Computed values

| Formula | Space group | Functional | Remark | Highest-frequency Γ mode without LO–TO splitting [cm⁻¹] |
|---|---|---|---|---|
| potassium trifluorostannate(II) (KSnF3) | R-3, #148 | GGA-PBEsol | without LO-TO splitting | 412 |
| ZrNi5Al4 | P4/mmm, #123 | PET-OMat-S (machine-learned potential) | without LO-TO splitting | 350 |
| CsCdBiBr6 | P312, #149 | GGA-PBEsol | without LO-TO splitting | 161 |
| Au6AgIn2 | P42/mnm | PET-OMAD-S (machine-learned potential) | without LO-TO splitting | 146 |
| CaZnGe | P-6m2, #187 | GGA-PBEsol | without LO-TO splitting | 243 |
| Ag2CdSiS2Se2 | Fmm2 | GGA-PBEsol | without LO-TO splitting | 459 |
| ZrNiB4 | Cmmm, #65 | PET-OMat-S (machine-learned potential) | without LO-TO splitting | 976 |
| HgZnSe2 | I-42d, #122 | MACE-MPA-0 (machine-learned potential) | without LO-TO splitting | 195 |
| BaAl2Ti2O8 | P-3, #147 | SevenNet-l3i5 (machine-learned potential) | without LO-TO splitting | 966 |
| MgPdAuZn | F-43m, #216 | PET-OMat-S (machine-learned potential) | without LO-TO splitting | 255 |
| CaMgNi2In4 | Amm2, #38 | GGA-PBEsol | without LO-TO splitting | 206 |
| Fe2Ni5 | C2/c, #15 | MACE-MPA-0 (machine-learned potential) | without LO-TO splitting | 271 |
| Mn2CoNi | I-4m2, #119 | GGA-PBEsol | doubtful; without LO-TO splitting | 277 |
| Mg6Si2N | Fm-3m, #225 | GGA-PBEsol | without LO-TO splitting | 534 |
| Pb3CdSnS5 | R3m, #160 | MACE-MPA-0 (machine-learned potential) | without LO-TO splitting | 249 |
| HfZrV2S8 | C2/m, #12 | rVV10 | without LO-TO splitting | 338 |